{"compound": "amorphous InGaZnO4", "system": "O atom (bonded to 2 In and 1 Ga; to 1 In and 2 Ga without the defect; 1.87 Å from the defect) at an O vacancy (charge +2; the missing O was bonded to 3 In and 1 Ga; nearest metals In at 2.2 Å, Ga at 2.2 Å, In at 2.4 Å, In at 2.9 Å and Zn at 3.5 Å)", "method": "r²SCAN", "remark": "not checked against measurements; a learned potential made the glass; without the cell's charged background, about 0.2 eV higher per unit of positive charge; with the core hole its sign may differ", "initial-state oxygen 1s core-electron binding energy minus its mean value in the film without defects [eV]": -0.04, "O 1s binding energy shift without final-state effects, relative to the same atom in the absence of the defect [eV]": -0.06}
{"compound": "alpha-quartz SiO2", "space_group": "P3_221", "system": "interstitial silver atom (Ag_i), lowest formation energy configuration for each q", "method": "r²SCAN", "remark": "the supercell may bias an open shell's anisotropy; not checked against measurements", "lowest principal value of the elastic dipole tensor for q = +2, EF = E_VBM (positive = expansive) [eV]": -0.6, "P2 (principal elastic dipole components ordered P1 ≤ P2 ≤ P3, positive = expansive), q = +2, EF = E_VBM [eV]": 0.5, "largest elastic dipole eigenvalue at charge +2, Fermi energy at the valence-band maximum (positive if the lattice expands) [eV]": 6.2}